r²SCAN predicts that the point defect Ca_B in c-BN has a Bader charge of the Ca atom in charge state -1 of 1.28 e. r²SCAN gives an O atom (bonded to 1 Ga and 3 Zn; 2.75 Å from the defect) at an O vacancy (charge 0; the missing O was bonded to 2 Ga and 1 Zn; nearest metals Zn at 1.5 Å, Ga at 1.8 Å, Ga at 2.1 Å, Zn at 3.1 Å and Zn at 3.3 Å) in amorphous In-Ga-Zn oxide (In:Ga:Zn = 1:1:2) (remark: not checked against measurements; a learned potential made the glass; includes a lasting rearrangement of the glass; with the core hole its sign may differ) an initial-state O 1s core-level binding energy shift relative to the O average in the defect-free film of 0.45 eV and an initial-state chemical shift of the O 1s XPS binding energy from the same atom's defect-free value of -0.12 eV. harmonic transition-state theory on optB88-vdW//rev-vdW-DF2 predicts that dissociation of adsorbed N2H4 into 2 adsorbed NH2 on Ru(0001) at a F precoverage of 11.8 nm⁻² (1.02 nm² cell) (remark: the same calculation in rev-vdW-DF2 missed its lab check on clean surfaces' barriers) has a 200 °C forward rate constant, log10(k/s⁻¹) of -1.5, a 300 °C forward rate constant, log10(k/s⁻¹) of 1.2, a 400 °C forward rate constant, log10(k/s⁻¹) of 3.1 and a log₁₀(k_−1/s⁻¹), reverse step, per site with θ = 1 for each reacting adsorbate, T = 300 °C of 4.1. r2SCAN+rVV10 predicts that HfS2 (P-3m1) with N on 1.04% of the S sites (3.1×10²⁰ cm⁻³) (bulk layered crystal, periodic array of neutral dopants, at the undoped r2SCAN+rVV10 lattice, site symmetry 3m) (remark: not checked against measurements) has an average N nearest-neighbor distance of 2.038 Å, a magnitude of the N off-centring from the lattice site of 0.67 Å and an average nearest-neighbor distance of the replaced atom in the undoped crystal of 2.539 Å. HSE predicts that N on C's site near the interface of nitrided SiO2 on the polar faces of 4H-SiC (1.4 Å into the 4H-SiC from interface 1, the Si face, (0001), of 4H-SiC against nitrided SiO2) (remark: one site in one model; one charge is only metastable; this method missed its lab check) has a +1/0 trap level above the valence band edge of 4H-SiC of 3.39 eV. r²SCAN gives vacancy-assisted Mo migration in Al2Au (space group Fm-3m) (on Al's site, paired with a vacancy of Al) (remark: this method missed its lab check; may not be converged with the cell's size) an Ea for diffusion at constant cv of 1.00 eV. binary-encounter-Bethe (BEB) theory on G0W0 levels//ωB97X-D3(BJ) gives gaseous SiMe2(NiPr2) (name: (diisopropylamido)dimethylsilicon) (remark: not checked against measurements) a total electron-impact ionization cross section Q_ion(50 eV) of 29.3 Å², a total electron-impact ionization cross section Q_ion(70 eV) of 30.6 Å², a total electron-impact ionization cross section Q_ion(100 eV) of 29.4 Å², a total electron-impact ionization cross section Q_ion(200 eV) of 22.9 Å², a total electron-impact ionization cross section Q_ion(500 eV) of 13.2 Å² and a total electron-impact ionization cross section Q_ion(1000 eV) of 7.95 Å². DFT-LDA predicts that layered hexagonal GaN alloyed with Ca and Zr (16.7% and 16.7% of the cation sublattice, respectively), flat layers imposed (clamped to the wurtzite phase's (0001) plane at -2% biaxial strain, one quasi-random Ga32Ca8Zr8N48 cell) (remark: not checked against measurements) has an a-axis lattice parameter of 3.259 Å and a cell parameter c of 5.324 Å. PBEsol ΔSCF on HSE06 geometries predicts that an N atom (bonded to 2 Si at 1.68 to 1.72 Å and 1 Al at 1.86 Å; bonded to the added Al; 2.9 Å into the amorphous Si3N4 from the interface) at a Si dangling bond (backed by three N) with Al in place of the Si (charge -1; spin moment 1 μB; 2.1 Å into the amorphous Si3N4 from the interface) in a stack of SiO2/Si3N4 interface (remark: atoms' shifts narrowly missed their lab check; one small model of the interface; the mean of any spin-split line) has a N 1s binding energy shift relative to the average inside the defect-free amorphous Si3N4 of -1.62 eV. r2SCAN ΔSCF on r2SCAN+rVV10 geometries predicts that an F atom (bonded to Mo; one of 6 alike) of intact adsorbed MoF6 on bare InP(110) (coverage 0.68 per nm²) (remark: not checked against measurements; less sure, as electrons probably drifted into a level that the hole pulls down) has a F 1s XPS chemical shift referenced to the F atom bonded to Mo in the free MoF6 molecule of -3.83 eV and a F 1s core-level shift minus its initial-state part, relative to F bonded to Mo in gas-phase MoF6 of -2.43 eV. harmonic transition-state theory on optB88-vdW//rev-vdW-DF2 gives the dissociation step *CCHCCH(O)CH2CH2CC → *CCCH2CH2CH(C)O + *CHC on the (100) facet of Ir (remark: the same calculation in rev-vdW-DF2 missed its lab check on barriers) a 200 °C forward rate constant, log10(k/s⁻¹) of -1.5, a 300 °C forward rate constant, log10(k/s⁻¹) of 1.2, a 400 °C forward rate constant, log10(k/s⁻¹) of 3.0 and a log₁₀(k_−1/s⁻¹), reverse step, per site with θ = 1 for each reacting adsorbate, T = 300 °C of 0.2. r2SCAN+rVV10 predicts that the band of the O-H stretch of OH bonded to Hf (the highest in wavenumber of 3 such; one mode per cell) at the reacting site before the step Hf-O-H* + TiCl4 → Hf-O-TiCl3* + HCl (earlier: HfCl4 binds at O-H and loses Cl as HCl, then H2O replaces the grafted group's Cl with OH, releasing HCl (three times)) on α-cristobalite SiO2(101) with a single-silanol density of 4.9 nm⁻² (1.6 nm² cell) (remark: such values missed their lab check in r2SCAN+rVV10) has a harmonic vibrational wavenumber ν̃ of 3928 1/cm, an anharmonic frequency (Morse estimate) of 3743 1/cm and a vibrational wavenumber in the harmonic approximation with hydrogen exchanged for deuterium of 2864 1/cm. optB88-vdW//rev-vdW-DF2 gives SiH4 on N(CH3)2-covered, Si-terminated TaSi2(10-12) (N(CH3)2 coverage 3.9 nm⁻²) (1.53 nm² cell) (remark: the same calculation in rev-vdW-DF2 missed its lab check on clean surfaces; the layer rearranges into a higher form than its reference, and a lower one may exist; an adsorbed state may be short-lived) a change in adsorption energy relative to the clean surface (positive = weaker binding) of 0.53 eV. r2SCAN+rVV10//rev-vdW-DF2 gives SiH3Cl* → SiH2Cl* + H* on Si-terminated C54-TiSi2(111) with preadsorbed C6H6 at 1.7 nm⁻² (1.82 nm² cell) (remark: the same calculation in rev-vdW-DF2 missed its lab check on clean surfaces' barriers) a transition-state energy relative to the separately adsorbed products of 0.53 eV and an energy of the activated complex relative to the reactant in the gas phase of -0.49 eV. r²SCAN predicts that an O atom (bonded to 3 Ga; 2.48 Å from the defect) at an O vacancy holding one H (charge -1; as H on metal; the missing O was bonded to 2 In and 2 Ga; nearest metals In at 1.6 Å, In at 2.1 Å, Ga at 2.2 Å, Ga at 2.3 Å and Zn at 3.4 Å) in a-InGaZnO (In:Ga:Zn = 2:3:1) (remark: not checked against measurements; a learned potential made the glass; metals trap two of the electrons, and in HSE06 such forms are almost never as stable as charge +1; without the cell's charged background, about 0.2 eV higher per unit of positive charge; with the core hole its sign may differ) has an initial-state O 1s core-level binding energy shift relative to the O average in the defect-free film of -0.84 eV and an initial-state chemical shift of the O 1s XPS binding energy from the same atom's defect-free value of 0.07 eV. GGA-PBEsol gives Mn diffusion along the Σ19 (331)[1-10] symmetric tilt grain boundary in fcc Cu (remark: the same calculation in r2SCAN missed its lab check) an Em of the substitutional Mn–Cu vacancy pair along [1-10] of 0.71 eV, an Em of the substitutional Mn–Cu vacancy pair along [11-6] of 0.95 eV, a manganese interstitial or interstitialcy migration barrier in the [1-10] direction of 0.75 eV and a manganese interstitial or interstitialcy migration barrier in the [11-6] direction of 1.00 eV. DD-PBE0 on HSE06 geometries predicts that the S_As-Ga_As complex in GaAs (charge 0, spin 1/2, about C1 symmetry, nucleus: Ga with 3 As at 2.44 to 2.48 Å and 1 Ga at 2.52 Å, 2.52 Å from the atom with the most spin) (remark: sensitive to the k-mesh; the isotropic part lacks core polarization) has a ⁶⁹Ga isotropic hyperfine coupling of 395 MHz and a dipolar hyperfine coupling T(⁶⁹Ga) (A∥ = A_iso + 2T) of 55.0 MHz. r2SCAN with HSE06 band edges gives the point defect Cr_Pb in orthorhombic ZrPbO3 (on the 4g site with 4 O neighbours at a mean 2.50 Å, with the pure elements as reservoirs) (remark: not checked against measurements) a formation energy with the Fermi level at midgap of -0.77 eV and a favoured charge state with the Fermi energy at the middle of the band gap of 1 e. RPBE//rev-vdW-DF2 gives NiCl2(a) → NiCl(a) + Cl(a) on Si-terminated NiSi2(111) predosed to a coverage of 6.1 I atoms/nm² (1.15 nm² cell) (remark: an adsorbed state may be short-lived; further bonds break past the saddle) a transition-state energy relative to the separately adsorbed products of 0.41 eV. r²SCAN predicts that Au at the Σ17 (530)[001] symmetric tilt grain boundary in bcc Mo (substituting on the most open Mo site, one solute atom per 0.87 nm²) (remark: this method missed its lab check) has a segregation energy relative to a substitutional site in bulk Mo (negative = favorable segregation) of -0.97 eV. transition-state theory with Eckart tunneling on ωB97M-V//ωB97X-D3(BJ) gives Pt(CH2CHCH2)2 + SiH4 → PtH(CH2CHCH2)2(SiH3) (gas phase, oxidative addition) (remark: this method missed its lab check on rates; may be far slower at low pressure) a log10 rate constant (cm3 molecule-1 s-1, 100 °C, high-P limit) of -17.9, a log10 rate constant (cm3 molecule-1 s-1, 200 °C, high-P limit) of -16.8, a log10 rate constant (cm3 molecule-1 s-1, 300 °C, high-P limit) of -16.1 and a log10 rate constant (cm3 molecule-1 s-1, 400 °C, high-P limit) of -15.6. G0W0@ωB97X-D3(BJ)//ωB97X-D3(BJ) gives gaseous LaCl2(OtBu) (name: (tert-butoxo)dichlorolanthanum) (remark: not checked against measurements) a vertical ionization energy from occupied level 1 (counted from the HOMO, degenerate levels as one) of 10.2 eV, a vertical ionization energy from occupied level 2 (counted from the HOMO, degenerate levels as one) of 11.0 eV, a vertical ionization energy from occupied level 3 (counted from the HOMO, degenerate levels as one) of 11.2 eV, a vertical ionization energy from occupied level 4 (counted from the HOMO, degenerate levels as one) of 11.5 eV, a vertical ionization energy from occupied level 5 (counted from the HOMO, degenerate levels as one) of 11.7 eV and a vertical ionization energy from occupied level 6 (counted from the HOMO, degenerate levels as one) of 12.7 eV. r2SCAN+rVV10 with HSE06 band edges gives the point defect Gd_Cd in CdTe (in the growth that favours it most, with chemical potentials relative to the elements of -2.64 eV for Gd and 0 eV for Cd) (remark: the guest's 4f shell is frozen; not checked against measurements) a formation energy in the +1 charge state with the Fermi level at the valence band maximum of 0.02 eV and a formation energy with the Fermi level at midgap of 0.81 eV. r2SCAN+rVV10 gives an unsupported 8-cation-layer (011) slab cleaved from ferroelectric o-HfO2 (Pca21) (polar axis c, 1×2 cell, with 3 × (OH⁻ added on the positive face and H⁺ added on the negative face) per 74 Å² cell) (remark: not checked against measurements; includes the effect of the field from its faces' net charge; it may have no barrier to the lower form; only metastable) an excess stress per surface in the direction of the 5.22 Å cell edge (positive values tensile) of -1.36 N/m, an excess stress per surface transverse to the 5.22 Å cell edge (positive values tensile) of 2.30 N/m and an excess shear stress abs(σ12) per slab surface (axis 1 along the 5.22 Å lattice vector) of 0.43 N/m.